{"compound": "orthorhombic PbO", "method": "DD-r2SCANH with spin-orbit coupling", "offset of the lowest direct gap above the band gap computed with DD-r²SCANH [eV]": 0.40}
{"compound": "Sr3Sc2O5Te", "space_group": "P4/mmm", "method": "DD-r2SCANH with spin-orbit coupling", "offset of the lowest direct gap above the band gap computed with DD-r²SCANH [eV]": 0.00}
{"compound": "CaSc2O4", "space_group": "Pnma", "method": "DD-r2SCANH", "offset of the lowest direct gap above the band gap computed with DD-r²SCANH [eV]": 0.00}
{"compound": "AgScS2", "space_group": "P-421m", "method": "DD-r2SCANH with spin-orbit coupling", "offset of the lowest direct gap above the band gap computed with DD-r²SCANH [eV]": 0.00}
{"compound": "TlAgTeO3", "space_group": "Iba2", "method": "DD-r2SCANH with spin-orbit coupling", "offset of the lowest direct gap above the band gap computed with DD-r²SCANH [eV]": 0.03}
{"compound": "PbSnO3", "space_group": "R3c", "method": "DD-r2SCANH with spin-orbit coupling", "offset of the lowest direct gap above the band gap computed with DD-r²SCANH [eV]": 0.81}
{"compound": "Cs3Ag2Ge2Cl9", "space_group": "Cm", "method": "DD-r2SCANH with spin-orbit coupling", "offset of the lowest direct gap above the band gap computed with DD-r²SCANH [eV]": 0.31}
{"compound": "chalcopyrite CdSiP2", "method": "DD-r2SCANH with spin-orbit coupling", "offset of the lowest direct gap above the band gap computed with DD-r²SCANH [eV]": 0.00}
{"compound": "NaTlO", "space_group": "P21/m", "method": "DD-r2SCANH with spin-orbit coupling", "offset of the lowest direct gap above the band gap computed with DD-r²SCANH [eV]": 0.94}
{"compound": "Li2NbSbO6", "space_group": "C2", "method": "DD-r2SCANH with spin-orbit coupling", "offset of the lowest direct gap above the band gap computed with DD-r²SCANH [eV]": 0.09}
{"compound": "TlSH", "space_group": "P21/m", "method": "DD-r2SCANH with spin-orbit coupling", "offset of the lowest direct gap above the band gap computed with DD-r²SCANH [eV]": 0.54}
{"compound": "Li3LaAs2", "space_group": "P-3m1", "method": "DD-r2SCANH with spin-orbit coupling", "offset of the lowest direct gap above the band gap computed with DD-r²SCANH [eV]": 0.45}
{"compound": "AgAuF4", "space_group": "C2/m", "method": "DD-r2SCANH with spin-orbit coupling", "offset of the lowest direct gap above the band gap computed with DD-r²SCANH [eV]": 0.12}
{"compound": "CsHgP", "space_group": "Cmcm", "method": "DD-r2SCANH with spin-orbit coupling", "offset of the lowest direct gap above the band gap computed with DD-r²SCANH [eV]": 0.55}
{"compound": "BaScInBr6", "space_group": "P21", "method": "DD-r2SCANH with spin-orbit coupling", "offset of the lowest direct gap above the band gap computed with DD-r²SCANH [eV]": 0.07}
{"compound": "ordoñezite (ZnSb2O6)", "method": "DD-r2SCANH with spin-orbit coupling", "offset of the lowest direct gap above the band gap computed with DD-r²SCANH [eV]": 0.00}